Simulation summary

| crystal | system | method | remark | result |
|---|---|---|---|---|
| hydroxylated α-quartz SiO$_{2}$(10$\bar{1}$0) with 7.6 vicinal silanol groups per nm² | surface O atom (bonded to Si, and to O of the adsorbate; 2.2 Å below the adsorbate-free surface's top heavy atom) beside adsorbed atomic O, 0.76 nm⁻² coverage | r2SCAN ΔSCF on r2SCAN+rVV10 geometries | its lab check passed, but had no case like this; at best metastable, as a reacted form is lower; a bond of the surface opens; less sure, as electrons probably drifted into a level that the hole pulls down | binding energy E$_{b}$ of the oxygen 1s level with respect to the vacuum level of the surface without adsorbates (calibrated to one measured line) 539.21 eV; XPS chemical shift of O 1s from the substrate component 1.09 eV; screening component of the substrate-referenced oxygen 1s binding-energy shift -0.30 eV |
| amorphous HfO$_{2}$ bearing 6.7 fluorine atoms per square nanometer | O atom (bonded to N, and to Hf of the surface) of intact adsorbed N2O, 0.84 nm⁻² coverage | HSE06 ΔSCF on r2SCAN+rVV10 geometries | its lab check passed, but had no case like this; one small patch, and a learned potential made the glass; the surface is metastable, as it has a lower form | binding energy E$_{b}$ of the oxygen 1s level with respect to the vacuum level of the surface without adsorbates (calibrated to one measured line) 541.68 eV; XPS chemical shift of O 1s from the substrate component 6.06 eV |